RPBE run on Ti diffusion along the (10-11)[1-210] symmetric tilt grain boundary in hcp Ru (remark: the same calculation in r2SCAN missed its lab check) finished: segregation energy from its most stable site in bulk Ru (negative if bound) = -0.25 eV